(001)-oriented monoclinic HfO2 after surface hydroxylation (7.6 × 10¹⁴ OH/cm² in bridging sites), O atom (bonded to H and C; donating an H bond to O) of intact adsorbed HCOOH, surface coverage 0.95 nm⁻²
functional: PBEsol ΔSCF on r2SCAN+rVV10 geometries
remark: its lab check passed, but had no case like this; at best metastable, as a reacted form is lower
O 1s core-level binding energy (CLBE, from the surface's pre-adsorption vacuum level, aligned to one measured peak): 539.07 eV
ΔEB(O 1s) relative to the substrate line: 3.66 eV